| Crystal | Symmetry | System | Functional | Remark | Result |
|---|---|---|---|---|---|
| RbLi2SbBr6 | R-3 | +1.6% biaxial strain in the (0001) plane | vdW-DF-cx | - | wavenumber of the lowest-lying optical phonon at the Brillouin zone centre (negative if imaginary) 42.98 cm⁻¹ |
| Ir3Ni2 | No. 12 | - | r²SCAN | - | volume per atom 13 Å³ per atom |
| RuCoNiAl3 | P4mm | -2% biaxial strain in the (001) plane | HSE12 | - | electronic DOS in a window of about ±0.2 eV centered on the Fermi energy 0.176 states/eV per atom; strain energy per atom 12.88 meV per atom; mean in-plane stress (negative in compression) -8.914 GPa |
| YNiSi | P4/nmm | - | PET-OMat-S (machine-learned potential) | - | VRH shear modulus G 51.53 GPa; E_VRH 131.5 GPa; c11 170.5 GPa; c12 43.08 GPa; c13 76.84 GPa; c33 145.2 GPa |
| InFeF6 | No. 2 | - | PBEsol0 | - | VRH shear modulus G 27.41 GPa; E_VRH 52.98 GPa; largest local magnetic moment (spin contribution) 4.268 μB; Hill-averaged Poisson ratio -0.033; aggregate compressional wave velocity VP 3.575 km/s; speed of sound (shear waves, polycrystal) 2.569 km/s |
| Ca2Rh3Ni | R-3m | +2% uniaxial strain along [1-100], other dimensions held | GGA-PBEsol | without LO-TO splitting | top zone-centre optical mode 255 cm⁻¹ |
| MgCdZn3S5 | No. 160 | -2% uniaxial deformation along [1-100] | GGA-PBEsol | - | strain energy per atom 1.869 meV per atom; axial stress under uniaxial loading (tensile positive) -1.408 GPa |
| wurtzite GaP | No. 186 | (11-20)-plane biaxial strain: +1% | GGA-PBEsol | - | strain energy per atom 2.104 meV per atom; mean in-plane stress (negative in compression) 1.823 GPa |
| BiSbF6 | No. 38 | - | r²SCAN | - | volume per atom 14 Å³ per atom |
| Nb2Tl | No. 139 | - | SevenNet-0 (machine-learned potential) | - | volume per atom 20 Å³ per atom |
| AuAlTe2 | No. 122 | - | MVS | - | electron effective mass 0.16 m_0 |
| TiAs2S6 | R3 | -0.75% biaxial strain in the (0001) plane | HSE06+D3 | - | unit-cell parameter a 6.143 angstrom; c lattice constant 19.90 angstrom; theoretical density 2.988 g cm⁻³; average distance from each atom to its closest neighbor 2.189 angstrom; minimum distance from As to its nearest neighbors 2.157 angstrom; largest As–ligand distance in the first coordination shell 2.345 angstrom |
| PdAu4Sn | C2/m | +0.75% biaxial strain in the (010) plane | HSE | - | electronic DOS in a window of about ±0.2 eV centered on the Fermi energy 0.259 states/eV per atom |
| Sc2S3 | No. 167 | (11-20)-plane biaxial strain: +1.6% | r²SCAN | - | wavenumber of the lowest-lying optical phonon at the Brillouin zone centre (negative if imaginary) 122.4 cm⁻¹; average electronic part of the relative permittivity 7.401; long-wavelength refractive index n∞ averaged over polarisation directions 2.720 |
| Ti8NbVCo2 | I4/mmm | +3% biaxial strain in the (001) plane, other dimensions held | GGA-PBEsol | - | average distance from each atom to its closest neighbor 2.679 angstrom; minimum distance from Co to its nearest neighbors 2.623 angstrom; largest Co–ligand distance in the first coordination shell 2.643 angstrom |
| SrPdP | No. 109 | - | HSE | - | B0 81 GPa |
| Mg3CdTeS3 | No. 160 | +1% uniaxial deformation along [11-20] | GGA-PBEsol | - | εs 8 |
| Cu2SnBr6 | No. 148 | under 2 GPa pressure | HSE06+D3 | - | calculated band gap Eg 1.7 eV |
| LaPtSi | I41md | - | PET-OMat-S (machine-learned potential) | - | wavenumber of the lowest-lying optical phonon at the Brillouin zone centre (negative if imaginary) 65.05 cm⁻¹ |
| Ga3AlSbAs3 | No. 38 | - | GGA-PBEsol | - | ΔEf -0.2 eV per atom |
| GeSn5C2 | No. 160 | - | PET-MAD-S 1.6 (machine-learned potential) | - | c11 88.63 GPa; c12 45.01 GPa; c13 44.68 GPa; c33 108.5 GPa; c44 -9.28 GPa |
| Al4GaP3Se3 | No. 25 | - | rSCAN | - | calculated band gap Eg 1.4 eV |
| Sn2S3Se | P3m1 | - | optB86b-vdW | - | electronic DOS in a window of about ±0.2 eV centered on the Fermi energy 0.397 states/eV per atom |
| CrCuTe4 | No. 10 | (100)-plane biaxial strain: +1.5% | HSE | - | net magnetization 0.5 μ_B/atom |
| Au2CdSnSeSTe2 | Cm | - | r²SCAN | without LO-TO splitting | top zone-centre optical mode 282 cm⁻¹ |
| ScCu3AuSn | No. 160 | - | GAM | doubtful: it relaxed to a cell whose proportions differ from the given one's by over 8% | ΔEf -0.2 eV per atom |
| TiSi2C3 | No. 119 | +0.75% uniaxial deformation along [001] | r²SCAN | - | strain energy per atom 0.515 meV per atom; axial stress under uniaxial loading (tensile positive) 2.035 GPa |
| KLaPo2 | P63/mmc | - | PBEsol+SOC | - | hole eff. mass (directional harmonic avg.) 0.347 m_0 |
| La2SSeH2 | No. 164 | - | GGA-PBEsol | without LO-TO splitting | top zone-centre optical mode 1054 cm⁻¹ |
| Ti2Ni5Pd | No. 21 | - | r²SCAN | - | volume per atom 12 Å³ per atom |
| Ba2Sr2SbBr5 | Immm | - | revM06 | doubtful: it includes the strain energy of another functional's geometry | excess enthalpy over a mechanical mixture of C2/m Sr4SbBr5 and C2/m Ba4SbBr5 -27.50 meV per atom |
| ZrAuGe2 | No. 123 | - | LDA | - | volume per atom 17 Å³ per atom |